{"compound": "Ca₂ZrPd₉", "space_group": "P4/mmm, #123", "method": "DFT-r2SCAN", "principal EFG component V_zz at the Ca site [×10²¹ V/m²]": 0.09, "(V_xx − V_yy)/V_zz at the Ca site": 0.00, "magnitude of C_Q(Ca) [MHz]": 0.091, "highest zero-field quadrupole resonance frequency of the Ca nuclei [MHz]": 0.019, "principal EFG component V_zz at the Zr site [×10²¹ V/m²]": -0.11, "(V_xx − V_yy)/V_zz at the Zr site": 0.00}
{"compound": "ScMg₂In", "space_group": "Cmcm, #63", "method": "DFT-r2SCAN", "principal EFG component V_zz at the Sc site [×10²¹ V/m²]": -1.05, "(V_xx − V_yy)/V_zz at the Sc site": 0.60, "magnitude of C_Q(Sc) [MHz]": 5.59, "highest zero-field quadrupole resonance frequency of the Sc nuclei [MHz]": 1.15, "principal EFG component V_zz at the Mg site [×10²¹ V/m²]": 0.81, "(V_xx − V_yy)/V_zz at the Mg site": 0.32}